Simulation summary

surface step AlH(N(CH$_{3}$)$_{3}$)* → H* + Al(N(CH$_{3}$)$_{3}$)* on Al-terminated NiAl (100) | r²SCAN+rVV10//rev-vdW-DF2 (remark: this method puts whole depositions too far uphill) | reaction energy (each species adsorbed separately) -0.34 eV
H$_{2}$O$_{2}$* dissociation to 2 OH* on Ir(111) pre-covered with 9.7 O atoms/nm², periodic surface cell of 1.03 square nanometres | r²SCAN+rVV10//rev-vdW-DF2 (remark: not checked against measurements; the layer rearranges into a higher form than its reference, and a lower one may exist; the search may have missed a lower arrangement of the layer) | reaction energy (each species adsorbed separately) -1.81 eV
BH$_{3}$* → BH$_{2}$* + H* on Rh(111) with 2.5 Me-amd per nm², 1.57 nm² cell, Me-amd: N,N'-dimethylacetamidinate | rev-vdW-DF2 (remark: not checked against measurements) | reaction energy (each species adsorbed separately) -0.14 eV
the reaction CHCHCHCHCH* → CHCHCH* + C2H2* on Co/Si-terminated CoSi2(110) | optB88-vdW//rev-vdW-DF2 (remark: not checked against measurements) | reaction energy (each species adsorbed separately) -0.90 eV
H-terminated Ge(100)-(2×1) (one H per dimer atom), etch step (*Ge)GeI3 → *GeI + GeI2(g) (GeI2 leaving; once the site has reacted with 2 HI), lateral cell size: 1.28 nm² | HSE06-D3(BJ)//r²SCAN+rVV10 with a ωB97M-V cluster correction (remark: not checked against measurements; may include the relief of strain in an etched pit) | reaction energy (to the adsorbed products, before desorption) 0.25 eV
Ru(10-10) with its terrace covered by 6.5 Cl per nm², etch step *RuO2 + *Cl → RuO2Cl(g) (the Ru is an adatom, and takes Cl from the terrace), in-plane supercell area: 0.92 nm2 | r²SCAN+rVV10 (remark: not checked against measurements; its electronic state is in doubt; r2SCAN+rVV10's magnetism here may be an artefact; the open-shell product is less sure) | reaction energy (to the separated products) 5.74 eV | desorption energy of the gaseous product 5.41 eV
the reaction Al(CH3CH(CH2)CH3)(iPr-amd)* → Al(iPr-amd)* + CH3CH(CH2)CH3* on Al-terminated Ni2Al3(10-11), iPr-amd: N,N'-diisopropylacetamidinate | optB88-vdW//rev-vdW-DF2 (remark: this method puts whole depositions too far uphill) | reaction energy (each species adsorbed separately) 0.32 eV
Ta(110) with its terrace covered by 0.8 Cl per nm², etch step *TaOCl2 + *Cl → TaOCl3(g) (the Ta is an adatom, and takes Cl from the terrace), in-plane supercell area: 1.23 nm2 | r²SCAN+rVV10 (remark: not checked against measurements) | reaction energy (to the separated products) 5.44 eV | reaction energy (to the adsorbed products, before desorption) 0.61 eV | desorption energy of the gaseous product 4.83 eV | reaction energy (to the adsorbed product in its lowest form found) 0.46 eV | desorption energy of the gaseous product (from its lowest adsorbed form found) 4.98 eV
reaction AlH(dmap)* → Al(dmap)* + H* on Al/Cu-terminated θ-CuAl2(101), dmap: 1-dimethylamino-2-propoxide | RPBE//rev-vdW-DF2 (remark: this method puts whole depositions too far uphill) | reaction energy (each species adsorbed separately) -0.12 eV
non-crystalline Ta$_{2}$O$_{5}$ with 4.7 surface OH per nm², reaction O-Hf(NMe2)3* + H2O → O-Hf(NMe2)2(OH)* + HNMe2 (co-reactant's ligand exchange; following O-H* + Hf(NMe2)4 → O-Hf(NMe2)3* + HNMe2; the grafted Hf is bonded to one O and one OH of the surface), 1.27 nm² simulation cell | rev-vdW-DF2//r²SCAN+rVV10 (remark: not checked against measurements; one patch of a glass that a learned potential made; other bonds change too; the starting surface has a lower form) | reaction energy (from the separated reactants to the separated products) -1.21 eV | reaction energy (from the separated reactants to the adsorbed products, before desorption) -1.66 eV | desorption energy of the gaseous product 0.45 eV
(0001) face of beta-Si$_{3}$N$_{4}$ carrying 6.0 NH$_{2}$ and 6.0 NH groups per square nanometer, etch step (*N)2Si(OH)2 + H2O(g) + H2O(g) → (*N)Si(OH)3 + *NH + H2O(g) (H2O breaking the Si-N back bond, with a second H2O as the proton's relay; once the site has reacted with 1 H2O; the site also has a dative bond to *NH2), lateral cell size: 1.50 nm² | rev-vdW-DF2//r²SCAN+rVV10 (remark: not checked against measurements; includes the relief of any strain from the step before; other bonds change too) | reaction energy (from the separated reactants to the separated products) -0.98 eV | reaction energy (from the separated reactants to the adsorbed products, before desorption) -1.71 eV
reaction IrF* → Ir* + F* on Al/Ir-terminated IrAl(110) precovered with 15.6 Al per nm², periodic surface cell of 1.02 square nanometres | optB88-vdW//rev-vdW-DF2 (remark: this method puts whole depositions too far uphill; the surface itself rearranges) | reaction energy (each species adsorbed separately) -0.87 eV
the reaction HN(CH3)2* → N(CH3)2* + H* on Ni/Si-terminated NiSi(010) (axes b < a < c) | optB88-vdW//rev-vdW-DF2 (remark: not checked against measurements) | reaction energy (each species adsorbed separately) -0.24 eV
(2×1) oxygen-covered Mo(110) surface at half-monolayer coverage in threefold sites, reaction MoO2Cl2 → MoO2Cl* + Cl* (dissociative adsorption), 1.12 nm² simulation cell | r²SCAN+rVV10 (remark: not checked against measurements; other bonds change too; the path was followed in a higher electronic state) | reaction energy (from the separated reactants to the product) -2.76 eV
reaction cyclo[C(CH$_{3}$)(SiCl)CHCHCHCH]* → cyclo[C(CH$_{3}$)(Si)CHCHCHCH]* + Cl* on Si-terminated ZrSi$_{2}$(021) (axes c < a < b) | rev-vdW-DF2 (remark: not checked against measurements) | reaction energy (each species adsorbed separately) -0.90 eV
the reaction (Cp)* → CHCHCHCHCH* on Pt(111) | r²SCAN+rVV10//rev-vdW-DF2 (remark: not checked against measurements) | reaction energy (each species adsorbed separately) 0.25 eV